Within PBEsol, Ga₃AlIn₂As₄P₂ (Cm, #8) is found to have a bulk modulus B of 68 GPa.
Within SevenNet-0 (machine-learned potential), RbNaO (F-43m) (remark: without LO-TO splitting) is found to have a maximum zone-center phonon frequency (no LO-TO splitting) of 192 1/cm.
Within mBEEF, SrHgIn2Ge (I4mm) (-2.4% biaxial strain in the (110) plane, other dimensions held) is found to have a density of states within about 0.2 eV of the Fermi energy of 0.290 states/eV per atom, an elastic strain energy of 10.37 meV per atom and a direction-averaged in-plane stress σ_ip (positive for tension) of -2.617 GPa.
Within SOGGA, AlSiS₃ (P3̄1m, #162) (remark: doubtful: it includes the strain energy of another functional's geometry) is found to have a formation energy from the elements of -0.82 eV per atom.